Simulation summary

r2SCAN+D4 run on Ag2GaS3(010) surface [Cc, #9], film thickness 12.0 Å finished: electron work function = 6.19 eV
HSE06 run on Ca2YGa6(10-10) surface [P6/mmm, #191], film thickness 19.0 Å finished: electron work function = 4.16 eV
r2SCAN run on BaNi3(10-10) surface [P63/mmc, #194], film thickness 10.6 Å finished: electron work function = 3.06 eV
r2SCAN run on LiCaSn [P-6m2], (11-20) surface, 4.9 Å film finished: electron work function = 3.05 eV